[HSE] N6 Ta3 Zr1 (P2₁/m): bandgap calculated with spin–orbit coupling (SOC) = 0.00 eV
[HSE] NaAc3S4 (Pm-3m): bandgap calculated with spin–orbit coupling (SOC) = 0.00 eV